Calculated properties

Compound & Case & Theory & Remark & Transition level below conduction band (0/-2) [eV] \\
\hline
interstitial O in amorphous InGaZnO4 of low density (5.53 g/cm³) & at a site where it rests at charge 0 as a peroxide ion, with O bonded to Ga at 1.86 Å, and O bonded to Zn at 2.12 Å, Zn at 2.14 Å, In at 2.22 Å & HSE06 (relaxed in HSE06) & a learned potential made the glass; not checked against measurements, and a related check on crystals missed; the RPA puts such levels lower in energy; one site in one model; the glass itself moved as HSE06 relaxed it & 0.70 \\